{"compound": "MgZrO3", "space_group": "P4mm", "method": "optB88-vdW", "electron effective mass m* [m0]": 0.44}
{"compound": "tetragonal MgLaLuO₄", "space_group": "#107", "method": "HSE06@PBE", "calculated Eg^dir [eV]": 4.870}
{"compound": "Zn2Cd4SeTe5", "space_group": "Pmm2", "method": "PET-MAD-S 1.6 (machine-learned potential)", "remark": "without LO-TO splitting", "highest Γ-point phonon frequency [cm-1]": 191}
{"compound": "rhombohedral Li₂Mn₃GaO₈", "space_group": "#166", "method": "DFT (PBEsol)", "V/N [Å³/atom]": 9.6}
{"compound": "PdCo2RuGe2", "space_group": "P-6m2", "system": "at 5 GPa", "method": "DFT (PBE)", "unit-cell parameter a [Å]": 4.203, "length of lattice vector c [Å]": 5.148, "crystallographic density Dx [g cm⁻³]": 9.922, "average nearest-neighbor distance ⟨dNN⟩ [Å]": 2.462, "shortest Co–neighbor distance in the first coordination shell [Å]": 2.532, "longest Co–X distance (X = first-shell neighbor) [Å]": 2.757}
{"compound": "trigonal NbWCN", "space_group": "#156", "system": "+2.25% (0001) biaxial strain, out-of-plane dimension fixed", "method": "r2SCAN meta-GGA", "near-Fermi-level density of states (DOS, window half-width ≈ 0.2 eV) [states/eV per atom]": 0.123}
{"compound": "ScSbSe₂Te", "system": "ultrathin sheet", "method": "SevenNet-0 (machine-learned potential)", "wavenumber of the lowest-lying optical phonon at the Brillouin zone centre (negative if imaginary) [cm-1]": 27.05}
{"compound": "AgSbSe2", "space_group": "P4/mmm", "method": "DFT-LDA", "V/N [Å³/atom]": 22.4}
{"compound": "orthorhombic Ti₃Al₅", "space_group": "#47", "system": "(001) in-plane biaxial strain of +1.5%", "method": "MACE-MPA-0 (machine-learned potential)", "V/N [Å³/atom]": 16.2}
{"compound": "rhombohedral Zn₂SnSiO₆", "space_group": "#146", "method": "MACE-MPA-0 (machine-learned potential)", "remark": "without LO-TO splitting", "highest Γ-point phonon frequency [cm-1]": 735}
{"compound": "monoclinic NaLiMn₂Te₄", "space_group": "#6", "method": "MACE-MPA-0 (machine-learned potential)", "V/N [Å³/atom]": 30.1}
{"compound": "monoclinic Ge₄STeSe₂", "space_group": "#6", "method": "rVV10", "unit-cell parameter a [Å]": 4.573, "unit-cell edge length b [Å]": 3.973, "length of lattice vector c [Å]": 11.30, "crystallographic density Dx [g cm⁻³]": 4.917, "average nearest-neighbor distance ⟨dNN⟩ [Å]": 2.587, "conventional unit-cell parameter β [°]": 90.76}